DFT results

We ran DFT-PBEsol on Al2Li in #129 and found that its ρ is 1.89 g/cm^3 and its total density of states (TDOS) at EF is 0.32 per eV per atom.
We ran DFT-r2SCAN on AlMoSi in #153 and found that its ρ is 5.90 g/cm^3, its formation energy ΔEcp relative to the most competing phases is 16 meV per atom, its E_coh is 5.03 eV atom⁻¹ and its total density of states (TDOS) at EF is 0.54 per eV per atom.
When Pb2GaMg6 in #189 is calculated with DFT-r2SCAN, the ρ is 5.05 g/cm^3, the formation energy ΔEcp relative to the most competing phases is 28 meV per atom, the E_coh is 2.22 eV atom⁻¹ and the total density of states (TDOS) at EF is 0.21 per eV per atom.
We ran r2SCAN+rVV10 on AgI2Cl in Cmc21 and found that its ρ is 5.01 g/cm^3 and its E_coh is 2.11 eV atom⁻¹.
When AlTi3B4 in #187 is calculated with DFT-r2SCAN, the ρ is 4.15 g/cm^3, the formation energy ΔEcp relative to the most competing phases is 12 meV per atom, the E_coh is 6.24 eV atom⁻¹ and the total density of states (TDOS) at EF is 0.28 per eV per atom.
We ran DFT-r2SCAN on TlPd2Y in #225 and found that its ρ is 10.70 g/cm^3, its formation energy ΔEcp relative to the most competing phases is 26 meV per atom, its E_coh is 4.29 eV atom⁻¹ and its total density of states (TDOS) at EF is 0.47 per eV per atom.
We ran DFT-r2SCAN on AlNaF4 in #63 and found that its ρ is 2.95 g/cm^3, its formation energy ΔEcp relative to the most competing phases is 2 meV per atom and its E_coh is 4.98 eV atom⁻¹.
We ran DFT-r2SCAN on TiSb2O5 in #60 and found that its ρ is 5.36 g/cm^3, its formation energy ΔEcp relative to the most competing phases is 93 meV per atom and its E_coh is 5.03 eV atom⁻¹.
When NiSrP in #187 is calculated with DFT-r2SCAN, the ρ is 4.95 g/cm^3, the E_coh is 4.23 eV atom⁻¹ and the total density of states (TDOS) at EF is 0.53 per eV per atom.
We ran DFT-r2SCAN on WTa2H2 in #44 and found that its ρ is 16.01 g/cm^3 and its total density of states (TDOS) at EF is 0.241 per eV per atom.
When TlIrLi2H6 in #162 is calculated with r2SCAN+rVV10, the ρ is 5.22 g/cm^3 and the E_coh is 3.00 eV atom⁻¹.
When HgNa2Cs2Se2 in #156 is calculated with DFT-r2SCAN, the ρ is 3.93 g/cm^3, the formation energy ΔEcp relative to the most competing phases is 155 meV per atom and the E_coh is 2.27 eV atom⁻¹.